Calculated properties

DFT (PBE) predicts that a (100)-oriented surface of tetragonal AlGa2As2Sb in I-4m2 (4.2 Å thick) has a surface energy of 0.45 J/m².
DFT (PBEsol) gives a (11-20)-oriented surface of trigonal HfSiC2 in P3m1 (6.7 Å thick) a computed smallest direct gap of 1.234 eV.
DFT (PBE) predicts that Sn substituting for Al (site 2 of 2) in Al2Ga3As5 in Cm (1 in 6) (remark: doubtful) has a substitution energy of 1.40 eV.
DFT (PBE) gives a (100)-oriented surface of monoclinic NiRuGe2 in P2_1 (4.8 Å thick) a density of states within about 0.2 eV of the Fermi level of 0.456 states/eV per atom.
DFT (PBE) gives a substitutional zinc impurity at the lithium site in α-LiFeO2-type InLiO2 (doped with 12.5% zinc) a lattice constant a of 4.413 Å, a lattice constant c of 9.550 Å, a mean distance from the doped site to its 4 nearest neighbours of 2.159 Å and a change in volume per atom of 2.073 %.
DFT (PBEsol) predicts that the (100) surface of rutile HfO2 in P42/mnm (12.1 Å film) has an electron affinity of 3.90 eV. When HfO2 (phase not stated) is measured, the electron affinity is 2.7 eV.
MS2 predicts that a (10-10)-oriented surface of stage-1 LiC6 (3.7 Å thick) has a density of states within about 0.2 eV of the Fermi level of 0.159 states/eV per atom.
DFT (PBEsol) gives cubic BiCo4Zr4Sb3 in P-43m an electron effective mass of 1.68 electron masses.
MACE-MPA-0 (machine-learned potential) gives a (10-10)-oriented surface of trigonal Ti2HfN3 in P-3m1 (8.0 Å thick) a surface energy of 2.53 J/m².
r2SCAN+D3(BJ) predicts that a substitutional indium impurity at the tin site in trigonal SnHfS4 in P-3m1 (1 in every 4 substituted) (remark: doubtful: the moment doesn't fit the electron count, so bands are partly filled on this k-mesh) has a net spin moment of the cell of 0.708 μB and a largest spin moment on one atom of 0.088 μB.
DFT (PBE) gives a (0001)-oriented surface of C40 TaSi2 in P6_422 (8.8 Å thick) a density of states within about 0.2 eV of the Fermi level of 0.801 states/eV per atom.
DFT-LDA gives a (100)-oriented surface of monoclinic Sc4O3Se2S in C2 (4.4 Å thick) (remark: doubtful: it includes the strain energy of another functional's geometry) a surface energy of 0.51 J/m².